Computed values

* cubic yttria, Sn_Y, charge -2, spin 1/2, on the Y site with 6 O at a mean 2.28 Å, about C3 symmetry, nucleus: Y with 6 O at 2.21 to 2.36 Å, 3.56 Å from the atom with the most spin, mean of 3 alike: HSE (remark: this charge is never the stable one; the isotropic part lacks core polarization) ⁸⁹Y isotropic hyperfine coupling constant -5.33 MHz, ⁸⁹Y uniaxial hyperfine constant (A∥ − a_iso)/2 -1.50 MHz
* HZO (HfZrO4) in Pc, Y_Hf–Mg_Hf, polar orthorhombic phase, Hf and Zr in alternate (001) planes, charge 0, spin 1/2, about C1 symmetry, nucleus: Y with 7 O at 2.14 to 3.00 Å, part of the defect, 4.48 Å from the atom with the most spin: HSE (remark: a lower, rearranged state exists; the isotropic part lacks core polarization) ⁸⁹Y isotropic hyperfine coupling constant 0.06 MHz, ⁸⁹Y uniaxial hyperfine constant (A∥ − a_iso)/2 -0.10 MHz
* monoclinic zirconium dioxide in P21/c, Y_Zr, charge +1, spin 1, about C1 symmetry, nucleus: Y with 7 O at 2.17 to 2.37 Å, part of the defect, 2.37 Å from the atom with the most spin: PBEsol on HSE06 geometries (remark: a lower, rearranged state exists; the isotropic part lacks core polarization) ⁸⁹Y isotropic hyperfine coupling constant 2.19 MHz, ⁸⁹Y uniaxial hyperfine constant (A∥ − a_iso)/2 -0.21 MHz
* zinc-blende SiGe in F-43m, Y_Si, an ordered alloy, charge 0, spin 1/2, about Cs symmetry, nucleus: Y with 4 Ge at 2.73 to 2.82 Å and 1 Si at 3.33 Å, part of the defect, 2.82 Å from the atom with the most spin: HSE (remark: sensitive to the k-mesh; rough, as it's sensitive to the k-mesh; the isotropic part lacks core polarization) ⁸⁹Y isotropic hyperfine coupling constant -4.02 MHz, ⁸⁹Y uniaxial hyperfine constant (A∥ − a_iso)/2 -6.14 MHz
* hexagonal lanthana, V_O–Y_La, charge +1, spin 1/2, on the O site with 6 La at a mean 2.73 Å, about Cs symmetry, nucleus: Y with 6 O at 2.19 to 2.61 Å, part of the defect, 3.97 Å from the atom with the most spin: HSE (remark: the isotropic part lacks core polarization) ⁸⁹Y isotropic hyperfine coupling constant -17.0 MHz, ⁸⁹Y uniaxial hyperfine constant (A∥ − a_iso)/2 -2.53 MHz
* baddeleyite-type hafnia, Y_Hf–F_O, charge +1, spin 1/2, on the O site with 3 Hf at a mean 2.08 Å, about C1 symmetry, nucleus: Y with 6 O at 2.15 to 2.40 Å and 1 F at 2.23 Å, part of the defect, 2.4 Å from the atom with the most spin: DD-PBE0 on HSE06 geometries (remark: the isotropic part lacks core polarization) ⁸⁹Y isotropic hyperfine coupling constant 1.05 MHz, ⁸⁹Y uniaxial hyperfine constant (A∥ − a_iso)/2 -1.06 MHz
* zirconium orthosilicate (ZrSiO4) in I41/amd, Y_Zr, charge 0, spin 1/2, about C1 symmetry, nucleus: Y with 8 O at 2.22 to 2.39 Å, part of the defect, 4.83 Å from the atom with the most spin: r2SCAN on HSE06 geometries (remark: the defect's images may have set the spin's place; the isotropic part lacks core polarization) ⁸⁹Y isotropic hyperfine coupling constant -1.79 MHz, ⁸⁹Y uniaxial hyperfine constant (A∥ − a_iso)/2 -0.94 MHz